| formula | symmetry | system | theory | remark | result | experimental value |
|---|---|---|---|---|---|---|
| Ti₅ON₄ | Immm, no. 71 | - | r²SCAN | - | net magnetization 0.00 Bohr magnetons per atom | - |
| Ho2NiSi | Amm2 | spin-orbit: if heavy | r²SCAN | - | α²F-weighted log-average phonon energy from r2SCAN, including any correction for SOC 12.0 meV; r2SCAN London penetration depth λ_L in the clean limit, including any SOC correction 92 nm; ξ_clean (r²SCAN, incl. spin-orbit coupling correction, if any) 2451 nm; λ⟨ω²⟩ (r2SCAN, with any SOC correction) 106 meV² | - |
| Ga2Sb2C4N2H16Se7 | C2/c | - | r²SCAN+rVV10 | - | net magnetization 0.00 Bohr magnetons per atom | - |
| CaLaPt₂P₂ | P3̄m1, no. 164 | - | r²SCAN | - | width of the spectral range with hyperbolic behavior 0.28 eV; CIELAB chroma C*_ab 7; color coordinate L* 66; CIELAB red–green component 4; b* (yellowness/blueness) 6; plasma energy (minimum over polarisation directions) 0.81 eV | - |
| YCuS2 | Pnma | - | r²SCAN's bands fitted to HSE06's (with spin-orbit coupling) | - | energy gap E_g of the band structure used, at the HSE06+SOC level 2.66 eV | - |
| wolframite-type GaTaO₄ | P2/c, no. 13 | (010) face | r²SCAN | - | E_vac − E_VBM 7.65 eV | - |
| ScAg₃ | Pmmn, no. 59 | - | r²SCAN | - | theoretical density 8.46 g/cm³; energy relative to the most stable decomposition products 18 meV/atom; cohesive energy per atom 3.37 eV per atom; total DOS at the Fermi energy 0.45 per eV per atom | - |
| ordered GaSb₀.₅P₀.₅ | P4̄m2, no. 115 | - | HSEsol | without LO-TO splitting | ω_max(Γ) 339 cm⁻¹ | - |
| Lu₃Au₃Sb₄ | I4̄3d, no. 220 | temperature: 600, doping: 19 | r²SCAN | - | electron conductivity effective mass at 600 K and a carrier concentration of 10¹⁹ cm⁻³ 0.30 m0; complexity factor at 600 K under 10¹⁹ cm⁻³ electron doping 6.1; power factor S²σ at optimal electron doping at 600 K for a relaxation time of 10 fs 36.6 μW/(cm K²); doping-optimised n-type power factor along the most favourable axis at 600 K for a 10 fs scattering time 36.6 μW/(cm K²); best-to-worst-axis S²σ ratio at 600 K, at the electron concentration that maximises the best-axis S²σ 1.0; hole inertial (conductivity) effective mass at 600 K for p = 10¹⁹ cm⁻³ 1.04 m0 | - |
| ZrNbAg | P4/nmm, no. 129 | - | r²SCAN | - | r2SCAN electron-phonon resistivity at 300 K in the lowest-resistivity direction, including any SOC correction 24.38 uOhm cm | - |
| Sc2MoO6 | P321 | - | r²SCAN+U | - | net magnetization 0.00 Bohr magnetons per atom | - |
| Ag₂SiS₃ | P2₁/c, no. 14 | - | r²SCAN+rVV10 with independent particles and HSE06's gap | - | polarization-dependent absorption edge shift 0.18 eV; high-frequency dielectric constant ε_∞ in the independent-particle approximation 5.87; maximum theoretical power conversion efficiency (PCE) of a solar absorber layer 500 nm thick 4.8 %; linear absorption coefficient at a wavelength of 589 nm 0.00 per μm | - |
| 3R-CuFeO₂ | - | - | Boltzmann equation in r²SCAN+U | - | κ_C/(κ_P + κ_C) at T = 300 K (r2SCAN+U phonon BTE) 0.69 %; mean relative phonon linewidth at 300 K (BTE, r2SCAN+U) 1.99 % | - |
| t-ZrO₂ | - | - | HSE06 | - | calculated minimum direct band gap 5.80 eV | ZrO2 (tetragonal, P42/nmc): smallest direct gap = 5.87 eV (film, nanostructure, 5 nm layers in Al2O3 nanolaminate, Al2O3 absorption subtracted, optical transmission and reflection) |
| RhSbSe | P2₁3, no. 198 | - | r²SCAN | - | V/N 20.1 Å³/atom | - |
| osbornite (TiN) | - | - | r²SCAN | - | room-temperature resistivity 16.5 uOhm cm | resistivity = 25 μΩ cm (rock-salt) |
| ZrGe₂O₆ | P3̄1m, no. 162 | - | AMSET without the carriers' screening of phonons (r²SCAN's bands fitted to HSE06's, with spin-orbit coupling) | - | polar optical phonon (POP) fraction of intrinsic hole scattering at 900 K 95 %; ratio of the maximum p-type power factor along the best axis to the worst-axis power factor at the same carrier concentration (AMSET, 900 K) 2.5; peak thermoelectric power factor (PF) for holes along the most favorable axis calculated with AMSET at 900 K 7.1 μW/(cm K²); AMSET electrical conductivity at 900 K for a hole concentration of 10¹⁹ cm⁻³ 1 S/cm; hole drift mobility μ computed using AMSET at a carrier density of 10¹⁹ cm⁻³ and 900 K 1 cm² V⁻¹ s⁻¹ | - |
| Th₃UN₆ | R3̄, no. 148 | (112̄3) face | r²SCAN | - | surface energy σ 1.28 J/m^2 | - |
| Al2Se3 | Cc | - | r²SCAN | - | net magnetization 0.00 Bohr magnetons per atom | - |
| MnInAlS₄ | I4̄, no. 82 | - | r²SCAN+rVV10 with independent particles and HSE06's gap, at 589 nm | - | birefringence at 589 nm (if below the direct band gap) 0.030; real part of the refractive index at 589 nm (provided the direct gap exceeds the photon energy) 2.37 | - |
| AgAlTe₂ | I4̄2d, no. 122 | temperature: 600 | Boltzmann equation in r²SCAN+rVV10 | - | average frequency-normalised phonon linewidth at 600 K (Boltzmann transport, r2SCAN) 6.84 % | - |
| ordered ZnSe₀.₅S₀.₅ | P4̄m2, no. 115 | - | DD-RSH-CAM with spin-orbit coupling | - | calculated E_gap 3.20 eV | - |
| K3Mn2F7 | I4/mmm | - | HSE06 | - | maximum on-site magnetic moment 4.23 μB; μ_0M_s 0.00 T; energy advantage of parallel spin alignment over the best alternative arrangement -29 meV per magnetic atom | - |
| CrGeS₃ | R3̄, no. 148 | - | Boltzmann equation in r²SCAN+rVV10 | - | off-diagonal fraction κ_OD/κ_L at 300 K (BTE, r2SCAN) 1.00 %; mean fractional phonon linewidth ⟨Γ/ω⟩ at T = 300 K from vdW-corrected r²SCAN 0.5 % | - |
| Mg2InN | Cmcm | - | HSE06 | - | theoretical density 4.37 g/cm³; energy relative to the most stable decomposition products 65 meV/atom | - |
| TaFePt₆ | P4/mmm, no. 123 | - | r²SCAN | - | maximum on-site magnetic moment 3.52 μB; μ_0M_s 0.40 T; absolute spin polarisation at the Fermi level 41 %; energy advantage of parallel spin alignment over the best alternative arrangement 19 meV per magnetic atom | - |
| GeI₂ | R3̄m, no. 166 | - | r²SCAN+rVV10, harmonic | - | r2SCAN wavenumber of the lowest Γ-point optical phonon (negative when imaginary) 63 cm⁻¹; highest Γ-point phonon frequency without LO-TO splitting (r2SCAN) 176 cm⁻¹; DFT (r2SCAN) frequency of the lowest-lying period-doubling lattice mode (imaginary taken as negative) 17 cm⁻¹; largest imaginary phonon frequency (r2SCAN, given as negative, 0 if none) 0 cm⁻¹; maximum phonon frequency (r2SCAN) 188 cm⁻¹; mean vibrational frequency from the r²SCAN functional 81 cm⁻¹ | - |
| SnGeS₃ | P2₁/c, no. 14 | - | a photodiode's simulation (drift-diffusion, with HSE06's gap and AMSET on r²SCAN's bands) | - | bandwidth (BW) as a photodiode 0.96 GHz; product of 3 dB bandwidth and QE 0.96 GHz; photodiode saturation current density 150.3 A/cm²; quantum efficiency under 355 nm illumination 100 % | - |
| Sc3Se2S2 | C2/m | - | r²SCAN | - | theoretical density 3.97 g/cm³; energy relative to the most stable decomposition products 2 meV/atom; total DOS at the Fermi energy 0.29 per eV per atom | - |
| Ca4Nb2O9 | P21/c | - | G0W0@r²SCAN | - | G0W0 Fermi surface complexity factor for electrons 0.8; electron effective mass m* from single-shot GW along the axis of smallest mass 1.07 m0; G0W0 electron effective mass along the heaviest direction 2.00 m0; assured electron Fermi-surface complexity factor N_v*K* at the G₀W₀ level 0.8; assured electron density-of-states effective mass (G0W0) 1.31 m0 | - |
| CrSiSe3 | R-3 | - | r²SCAN+rVV10 | - | theoretical density 4.77 g/cm³; energy relative to the most stable decomposition products -26 meV/atom; cohesive energy per atom 4.00 eV per atom | - |
| FeCo₅Ga₂ | P4/mmm, no. 123 | - | revTPSS | - | net magnetization 1.15 Bohr magnetons per atom | - |